4H-SiC [P63mc], Ti on Si's site next to interstitial H, 4H polytype, charge 0, spin 1/2, on the quasi-cubic site of Si, about Cs symmetry, nucleus: Si with 4 C at 1.84 to 1.93 Å, 2.83 Å from the atom with the most spin by r2SCAN on HSE06 geometries (remark: this charge is never the stable one; the isotropic part lacks core polarization) → isotropic hyperfine interaction with the ²⁹Si nucleus -45.1 MHz, ²⁹Si anisotropic HFCC A_aniso (A∥ = A_iso + 2A_aniso) -1.44 MHz